Computed values

r²SCAN predicts that tetragonal AlInP2 (I-42d) has a magnetic moment per atom of 0.00 Bohr magnetons per atom. r²SCAN gives a C interstitial defect (C_{i}) in cubic Ge7Pd16Sc6 (Fm-3m) a binding energy of an extra carbon atom to the host lattice of 0.78 eV, a ΔV_rel(C_i) of -5.4 Å^3 and a change in total magnetic moment of the cell on adding one C atom of 0.00 Bohr magnetons. r²SCAN predicts that rhombohedral C6Hf6Sn4Ta3 (R-3m) has a rigidity modulus of 108 GPa and a modulus of elasticity in tension of 267 GPa. r²SCAN+rVV10 gives triclinic F4N2O5S2 (P1) a ΔEf of -1.27 eV per atom. r²SCAN predicts that the (0001) surface plane of hexagonal cesium graphite (P6_3/mmc) has a surface formation energy of 0.17 J m-2. r²SCAN gives tetragonal SbVW4 (P4/nmm) a compression modulus of 113 GPa. r²SCAN+rVV10, at 300 K with vibrations gives tetragonal BiCaClO2 (I4mm) a r2SCAN volume at 300 K including vibrational effects of 18.54 Å3/atom. r²SCAN+rVV10 predicts that monoclinic CsF18K5Mg6 (C2/m) has a volume of 12.8 Å3/atom.